Ruddlesden–Popper Ba₃Zr₂O₇
functional: hybrid DFT (HSE06)
calculated E_g: 4.7 eV

Ag2CdGeSe4 in I-42m
functional: DFT (PBE)
calculated E_g: 0.0 eV

trigonal ordered PtS₀.₇₅Se₁.₂₅ in P3m1, +4.5% shear, axes [0001] and [11̄00]
functional: MS2
calculated E_g: 0.0 eV

cubic ordered InSb₀.₇₅P₀.₂₅ in P4̄3m
functional: revTPSS
calculated E_g: 0.0 eV